With r2SCAN, we obtain for rhombohedral Au4Zn3Al (R-3m) a density of 13.37 g/cm³, an energy above competing phases of 29 meV/atom, a cohesive energy of 2.94 eV/atom and a states at Fermi level of 0.21 per eV per atom. When SnSb2Te4 (R-3m) is measured, the density is 6.493 g/cm³ (trigonal, calculated from lattice parameters). With rev-vdW-DF2, we obtain for rhombohedral SnSb2Te4 (R-3m) a density of 6.37 g/cm³, an energy above competing phases of -1 meV/atom and a states at Fermi level of 0.00 per eV per atom. Calculations on orthorhombic Hf4ZrN6 (Cmcm) with r2SCAN yield a density of 11.26 g/cm³, an energy above competing phases of 24 meV/atom, a cohesive energy of 7.33 eV/atom and a states at Fermi level of 0.23 per eV per atom. Calculations on tetragonal AgAu2NbTe4 (P-42m) with r2SCAN+rVV10 yield a density of 7.53 g/cm³, an energy above competing phases of 19 meV/atom and a cohesive energy of 3.69 eV/atom. With r2SCAN, we obtain for rhombohedral Co4Sn3Sb6S3 (R-3) a density of 6.92 g/cm³, an energy above competing phases of 51 meV/atom and a cohesive energy of 3.49 eV/atom. With r2SCAN, we obtain for corundum-type Mg4Nb2O9 a density of 4.39 g/cm³, an energy above competing phases of -16 meV/atom and a cohesive energy of 6.02 eV/atom. Calculations on triclinic Ga2Al3SI9 (P-1) with r2SCAN yield a density of 3.85 g/cm³, an energy above competing phases of 35 meV/atom and a cohesive energy of 2.75 eV/atom. Calculations on BaCu2SnTe2Se2 (P3121) with r2SCAN+rVV10 yield a density of 5.71 g/cm³, an energy above competing phases of 53 meV/atom and a cohesive energy of 3.78 eV/atom.